According to r2SCAN, O_i in calcio-olivine (C2S) has a binding energy of one added O atom of -1.16 eV, a volume that one added O atom takes up of 7.4 Å³ and a change of the cell's net moment with one O atom added of 0.00 μB.
According to r²SCAN+rVV10, O_i in ordered CdTe0.2Se0.8 [P3m1] has a binding energy of one added O atom of 0.28 eV, a volume that one added O atom takes up of -9.7 Å³ and a change of the cell's net moment with one O atom added of 0.00 μB.
At the r2SCAN level, interstitial O in Ta2S [Pbcm] shows a binding energy of one added O atom of 3.27 eV, a volume that one added O atom takes up of 8.2 Å³ and a change of the cell's net moment with one O atom added of 0.00 μB.
At the r2SCAN level, O_i in CaNbO3 [Pnma] shows a binding energy of one added O atom of 3.33 eV, a volume that one added O atom takes up of 2.3 Å³ and a change of the cell's net moment with one O atom added of 0.11 μB.
According to PBEsol, O_i in MoPt3Si4 [Pnma] has a binding energy of one added O atom of 0.67 eV, a volume that one added O atom takes up of 10.5 Å³ and a change of the cell's net moment with one O atom added of 0.00 μB.
According to r²SCAN+U, interstitial O in HoY3Fe4Ge8O28 [P1] (remark: 4f moments left out) has a binding energy of one added O atom of -1.16 eV, a volume that one added O atom takes up of 10.9 Å³, a change of the cell's net moment with one O atom added of 0.00 μB and a size of the change of volume on adding one O atom of 10.9 Å³.
At the r2SCAN level, O_i in Y2Ir2Si [C2/c] shows a binding energy of one added O atom of 4.35 eV, a volume that one added O atom takes up of 4.8 Å³ and a change of the cell's net moment with one O atom added of 0.00 μB.
At the r2SCAN level, O_i in alpha2-trititanium aluminide shows a binding energy of one added O atom of 5.90 eV, a volume that one added O atom takes up of 2.7 Å³ and a change of the cell's net moment with one O atom added of 0.00 μB.
At the r2SCAN level, O_i in Zr3Nb2Ge3 [P63/mcm] shows a binding energy of one added O atom of 5.75 eV, a volume that one added O atom takes up of -5.1 Å³ and a change of the cell's net moment with one O atom added of 0.00 μB.
According to r2SCAN, O_i in dihafnium selenide [P63/mmc] has a binding energy of one added O atom of 5.40 eV, a volume that one added O atom takes up of 6.6 Å³ and a change of the cell's net moment with one O atom added of 0.00 μB.
According to r2SCAN, O_i in hcp iron [P63/mmc] has a binding energy of one added O atom of 3.01 eV, a volume that one added O atom takes up of 9.1 Å³ and a change of the cell's net moment with one O atom added of 0.75 μB.
According to revTPSS, interstitial O in Al8Ge [I4/mmm] (remark: sensitive to the k-mesh) has a binding energy of one added O atom of 3.52 eV.
At the r2SCAN level, O_i in Mo4N3 [Imm2] (remark: with one N atom pushed out of its site, with the framework broken) shows a binding energy of one added O atom of 0.73 eV.
At the PBEsol level, O_i in Sc11Ge10 [I4/mmm] shows a binding energy of one added O atom of 3.85 eV, a volume that one added O atom takes up of 0.1 Å³ and a change of the cell's net moment with one O atom added of 0.00 μB.
At the r2SCAN level, O_i in SrMg8Ga4 [I4/mmm] shows a binding energy of one added O atom of 5.34 eV, a volume that one added O atom takes up of -6.9 Å³ and a change of the cell's net moment with one O atom added of 0.00 μB.
At the r²SCAN+rVV10 level, O_i in GeAsTe2 [P4/mmm] shows a binding energy of one added O atom of 1.31 eV, a volume that one added O atom takes up of 75.7 Å³ and a change of the cell's net moment with one O atom added of 0.00 μB.
According to r2SCAN, O_i in alpha-dicobalt silicide has a binding energy of one added O atom of 0.17 eV, a volume that one added O atom takes up of 10.4 Å³ and a change of the cell's net moment with one O atom added of 1.34 μB.
According to r2SCAN, O_i in V3B2 [P4/mbm] has a binding energy of one added O atom of 1.87 eV, a volume that one added O atom takes up of 7.1 Å³ and a change of the cell's net moment with one O atom added of 0.00 μB.
At the r²SCAN+rVV10 level, interstitial O in Y3As2Te [P-3m1] shows a binding energy of one added O atom of 3.60 eV, a volume that one added O atom takes up of 12.8 Å³ and a change of the cell's net moment with one O atom added of 0.00 μB.
According to r2SCAN, O_i in ScTi2Rh2 [I4/mmm] has a binding energy of one added O atom of 4.35 eV, a volume that one added O atom takes up of -6.9 Å³ and a change of the cell's net moment with one O atom added of 0.00 μB.
At the r2SCAN level, interstitial O in FeAl3Si2 [Pbcn] shows a binding energy of one added O atom of 3.41 eV, a volume that one added O atom takes up of 6.4 Å³ and a change of the cell's net moment with one O atom added of 0.00 μB.
At the BEEF-vdW level, O_i in TiPtSi [Pnma] shows a binding energy of one added O atom of 1.81 eV, a volume that one added O atom takes up of 8.5 Å³ and a change of the cell's net moment with one O atom added of 0.00 μB.
According to r2SCAN, O_i in Hf3Ge2 [P4/mbm] has a binding energy of one added O atom of 4.61 eV, a volume that one added O atom takes up of 1.9 Å³ and a change of the cell's net moment with one O atom added of 0.00 μB.
According to r2SCAN, O_i in Sr2Pd6Ge [C2/m] has a binding energy of one added O atom of 1.52 eV, a volume that one added O atom takes up of 10.0 Å³ and a change of the cell's net moment with one O atom added of 0.00 μB.